HSEsol run on orthorhombic Ba₃GeTeS₄ in Pnma finished: computed energy gap = 2.84 eV; vs experiment: band gap 2.5 eV (orthorhombic)
r2SCAN+U run on tetragonal Rb₂MgCrF₆ in P4/mmm finished: computed energy gap = 1.58 eV